Simulation summary

Calculations on MnCo₃ in Fm3̄m, no. 225 with DFT (r2SCAN) yield a small-sphere absorption in water over the 400–700 nm range of 17 μm²/μm³ and a small-sphere absorption in water over the 700–1350 nm range of 4.1 μm²/μm³.
With DFT (r2SCAN), we obtain for La₃Sb₅O₁₂ in I4̄3m, no. 217 a bandgap (r2SCAN, SOC not included) of 3.65 eV.
With DFT (r2SCAN), we obtain for HfTcSn in I4/mmm, no. 139 an intensity reflection coefficient at 450 nm of 47 %, an intensity reflection coefficient at 550 nm of 49 %, an intensity reflection coefficient at 633 nm of 49 % and an intensity reflection coefficient at 650 nm of 50 %.
With r2SCAN+rVV10, we obtain for FrZr₂S₄ in P2/m, no. 10 a minimum Zr–S interatomic distance of 2.57 Å and a minimum Fr–S interatomic distance of 3.48 Å.